Calculated properties

1. monoclinic (P21/c) HfO2 with In on 12.5% of the cation sites and Nb on 12.5% of the cation sites, stress-free, one quasi-random Hf24In4Nb4O64 cell: r2SCAN+rVV10 mean qB(In) 2.03 e, mean qB(Hf) 2.72 e, mean qB(Nb) 2.88 e, mean qB(O) -1.33 e
2. Pca2₁ ZrO2 with 6.25% In on cation sites, compensated by vacancies on 1.56% of O sites, (111) film, +2% epitaxial strain, one Zr30In2O63 SQS supercell: r2SCAN+rVV10 mean qB(In) 1.99 e, mean qB(Zr) 2.69 e, mean qB(O) -1.34 e
3. polar orthorhombic (Pca21) Hf0.5Zr0.5O2 with In on 12.5% of the cation sites and Ta on 12.5% of the cation sites, stress-free, one quasi-random Hf12Zr12In4Ta4O64 cell: r2SCAN+rVV10 mean qB(In) 2.03 e, mean qB(Hf) 2.73 e, mean qB(Zr) 2.69 e, mean qB(Ta) 3.04 e, mean qB(O) -1.33 e
4. amorphous oxide of indium and scandium, metal atomic ratio 5:1: r2SCAN meta-GGA (remark: a learned potential made the glass; not checked against measurements) mean Bader charge per In atom 1.93 e, mean Bader charge per Sc atom 2.10 e, mean Bader charge per O atom -1.30 e
5. polar orthorhombic HfO2 (space group Pca2_1) with 3.12% of the cations replaced by In and 3.12% by Nb, fully relaxed Hf30InNbO64 supercell, one special quasi-random structure: r2SCAN+rVV10 mean qB(In) 2.04 e, mean qB(Hf) 2.73 e, mean qB(Nb) 2.88 e, mean qB(O) -1.36 e
6. amorphous In-Ga-Zn oxide (In:Ga:Zn = 1:1:4): r2SCAN meta-GGA (remark: a learned potential made the glass) mean Bader charge per In atom 1.92 e, mean Bader charge per Ga atom 1.92 e, mean Bader charge per Zn atom 1.30 e, mean Bader charge per O atom -1.29 e
7. non-polar orthorhombic (Pbcn) Hf0.5Zr0.5O2 with In on 6.25% of the cation sites and Ta on 6.25% of the cation sites, stress-free, one quasi-random Hf14Zr14In2Ta2O64 cell: r2SCAN+rVV10 mean qB(In) 2.04 e, mean qB(Hf) 2.73 e, mean qB(Zr) 2.71 e, mean qB(Ta) 3.05 e, mean qB(O) -1.35 e
8. tetragonal (P42/nmc) ZrO2 with In on 3.12% of the cation sites and Ta on 3.12% of the cation sites, stress-free, one quasi-random Zr30InTaO64 cell: r2SCAN+rVV10 mean qB(In) 2.03 e, mean qB(Zr) 2.70 e, mean qB(Ta) 3.00 e, mean qB(O) -1.34 e
9. non-crystalline In-Si-Zn oxide with In, Si and Zn in a 3:1:2 molar ratio: r2SCAN meta-GGA (remark: a learned potential made the glass; not checked against measurements) mean Bader charge per In atom 1.95 e, mean Bader charge per Si atom 3.31 e, mean Bader charge per Zn atom 1.32 e, mean Bader charge per O atom -1.39 e
10. In-doped monoclinic ZrO2 (P21/c) with In on 6.25% of cation sites and charge-compensating vacancies on 1.56% of O sites, fully relaxed Zr30In2O63 supercell, one special quasi-random structure: r2SCAN+rVV10 mean qB(In) 2.00 e, mean qB(Zr) 2.68 e, mean qB(O) -1.34 e
11. antipolar orthorhombic Pbca ZrO2 with cation fractions of 6.25% indium and 6.25% niobium, fully relaxed Zr28In2Nb2O64 supercell, one special quasi-random structure: r2SCAN+rVV10 mean qB(In) 2.04 e, mean qB(Zr) 2.69 e, mean qB(Nb) 2.88 e, mean qB(O) -1.33 e
12. Pca2₁ HfO2 with 12.5% In on cation sites, compensated by vacancies on 3.12% of O sites, fully relaxed Hf28In4O62 supercell, one special quasi-random structure: r2SCAN+rVV10 mean qB(In) 2.00 e, mean qB(Hf) 2.73 e, mean qB(O) -1.36 e
13. antipolar orthorhombic Pbca Hf0.5Zr0.5O2 with cation fractions of 3.12% indium and 3.12% tantalum, fully relaxed Hf15Zr15InTaO64 supercell, one special quasi-random structure: r2SCAN+rVV10 mean qB(In) 2.04 e, mean qB(Hf) 2.73 e, mean qB(Zr) 2.69 e, mean qB(Ta) 3.04 e, mean qB(O) -1.35 e
14. amorphous In-Ga-Zn oxide (In:Ga:Zn = 5:1:6): r2SCAN meta-GGA (remark: a learned potential made the glass) mean Bader charge per In atom 1.92 e, mean Bader charge per Ga atom 1.92 e, mean Bader charge per Zn atom 1.30 e, mean Bader charge per O atom -1.29 e
15. vacancy-compensated In-doped Hf0.5Zr0.5O2 in the antipolar Pbca structure, 18.8% In on cation sites, 4.69% V_O on O sites, fully relaxed Hf13Zr13In6O61 supercell, one special quasi-random structure: r2SCAN+rVV10 mean qB(In) 1.99 e, mean qB(Hf) 2.72 e, mean qB(Zr) 2.69 e, mean qB(O) -1.35 e
16. amorphous In-Ga-Sn oxide (In:Ga:Sn = 1:1:1): r2SCAN meta-GGA (remark: a learned potential made the glass; not checked against measurements) mean Bader charge per In atom 1.97 e, mean Bader charge per Ga atom 1.96 e, mean Bader charge per Sn atom 2.55 e, mean Bader charge per O atom -1.30 e
17. monoclinic ZrO2, space group P21/c, with In on 12.5% and Ta on 12.5% of cation sites, fully relaxed Zr24In4Ta4O64 supercell, one special quasi-random structure: r2SCAN+rVV10 mean qB(In) 2.03 e, mean qB(Zr) 2.68 e, mean qB(Ta) 3.03 e, mean qB(O) -1.32 e
18. non-crystalline In-Ga-Zn oxide with In, Ga and Zn in a 5:1:3 molar ratio: r2SCAN meta-GGA (remark: a learned potential made the glass) mean Bader charge per In atom 1.93 e, mean Bader charge per Ga atom 1.93 e, mean Bader charge per Zn atom 1.30 e, mean Bader charge per O atom -1.29 e
19. non-crystalline In-Ga-Zn oxide with In, Ga and Zn in a 3:1:1 molar ratio: r2SCAN meta-GGA (remark: a learned potential made the glass) mean Bader charge per In atom 1.94 e, mean Bader charge per Ga atom 1.94 e, mean Bader charge per Zn atom 1.31 e, mean Bader charge per O atom -1.29 e
20. monoclinic Hf0.5Zr0.5O2, space group P21/c, with In on 12.5% and Nb on 12.5% of cation sites, fully relaxed Hf12Zr12In4Nb4O64 supercell, one special quasi-random structure: r2SCAN+rVV10 mean qB(In) 2.03 e, mean qB(Hf) 2.72 e, mean qB(Zr) 2.68 e, mean qB(Nb) 2.88 e, mean qB(O) -1.32 e
21. monoclinic HfO2, space group P21/c, with In on 3.12% and Ta on 3.12% of cation sites, fully relaxed Hf30InTaO64 supercell, one special quasi-random structure: r2SCAN+rVV10 mean qB(In) 2.04 e, mean qB(Hf) 2.72 e, mean qB(Ta) 3.04 e, mean qB(O) -1.36 e
22. amorphous In-Ga-Zn oxide (In:Ga:Zn = 2:1:2): r2SCAN meta-GGA (remark: a learned potential made the glass) mean Bader charge per In atom 1.93 e, mean Bader charge per Ga atom 1.93 e, mean Bader charge per Zn atom 1.30 e, mean Bader charge per O atom -1.29 e
23. amorphous oxide of indium and tin, metal atomic ratio 5:1: r2SCAN meta-GGA (remark: a learned potential made the glass; not checked against measurements) mean Bader charge per In atom 1.94 e, mean Bader charge per Sn atom 2.53 e, mean Bader charge per O atom -1.29 e
24. polar orthorhombic HfO2 (space group Pca2_1) with 12.5% of the cations replaced by In and 12.5% by Ta, fully relaxed Hf24In4Ta4O64 supercell, one special quasi-random structure: r2SCAN+rVV10 mean qB(In) 2.03 e, mean qB(Hf) 2.73 e, mean qB(Ta) 3.04 e, mean qB(O) -1.34 e